compound, symmetry, case, functional, result
Ag3Cu3P2S8, "P1, triclinic", Pd on the Ag site, "r²SCAN, against HSE06's band edges", "ionization energy of the deepest defect level, measured from the nearer band edge 1.15 eV; acceptor transition level of the dopant relative to the valence-band maximum 1.19 eV"
SrZnNi(PO4)2, "P-1, triclinic", -, r²SCAN+U, maximum magnetic moment on an individual atom 1.71 Bohr magnetons; net magnetization 0.00 T; magnetic energy difference ΔE = E_other − E_FM (lowest-energy other order) -1 meV per magnetic atom
NaYSe2, R-3m, -, r²SCAN+rVV10, minimum anti-site pair energy 1.05 eV
(110) Cu2BeSnTe4 surface, "I-4, tetragonal", -, the study of adsorption in HSE06 (starting from r²SCAN's structures), HSE06 adsorption energy of CO -0.53 eV